PET-MAD-S 1.6 (machine-learned potential) run on Al7NiTi4 [Immm], neutral point defect V(Ti) (next to 10 Al and 2 Ti), 36-atom cell, from the pure elements finished: formation energy = 2.5 eV
HSE06 hybrid DFT run on Zn8AgMg3 [P3m1], neutral point defect V(Mg) (next to 3 Ag, 1 Mg and 12 Zn), 36-atom cell, from the pure elements (remark: doubtful: it includes the strain energy of another functional's geometry) finished: formation energy = 1.2 eV
r2SCAN+rVV10 run on Bi2GaZr3Hf3 [P-62m], neutral point defect V(Bi), 27-atom cell, from the pure elements finished: formation energy = 4.2 eV
r2SCAN meta-GGA run on PbCd5S2Se4 [Cm], neutral Se vacancy (site 2 of 4), 36-atom cell, from the pure elements finished: formation energy = 3.2 eV
PET-MAD-S 1.6 (machine-learned potential) run on Cd3S2Te [Cm], neutral point defect V(Te) (site 2 of 2), 36-atom cell, from the pure elements finished: formation energy = 2.4 eV
AM05 run on Zn2Mg5Sr [Immm], neutral point defect V(Mg) (9-fold site), 24-atom cell, from the pure elements (remark: doubtful: it includes the strain energy of another functional's geometry) finished: formation energy = 1.2 eV
BEEF-vdW run on La6AsP2Se3 [C2/m], neutral point defect He(i), 36-atom cell, from the pure elements (remark: doubtful: it includes the strain energy of another functional's geometry) finished: formation energy = 1.3 eV
r2SCAN+SOC run on Al4Ga3P2As5 [R3m], neutral point defect As(Ga) (site 3 of 3), 56-atom cell, from the pure elements (remark: doubtful: it includes the strain energy of another functional's geometry) finished: formation energy = 2.4 eV
N12 run on GaZn3Pt4Ca2 [P-4m2], neutral point defect Ga(Pt) (site 1 of 3), 30-atom cell, from the pure elements (remark: doubtful: it includes the strain energy of another functional's geometry) finished: formation energy = 0.8 eV
HSE06 hybrid DFT run on WMoGeSi3 [P4/mmm], neutral Ge-on-Mo antisite, 48-atom cell, from the pure elements (remark: doubtful: it includes the strain energy of another functional's geometry) finished: formation energy = 6.1 eV
HSE06 hybrid DFT run on Mo2Nb2TaSi10 [Fmmm], neutral point defect V(Mo), 45-atom cell, from the pure elements (remark: doubtful: it includes the strain energy of another functional's geometry) finished: formation energy = 5.3 eV
HSE06 hybrid DFT run on Ag2Na4PSb [Amm2], neutral point defect V(Sb), 32-atom cell, from the pure elements (remark: doubtful: it includes the strain energy of another functional's geometry) finished: formation energy = 2.7 eV